LiAu2ZnAl [P3m1] | r²SCAN-L | volume 17.2 Å^3/atom
Lu4Se5S [P-1] | TPSSh | calculated smallest direct gap 2.033 eV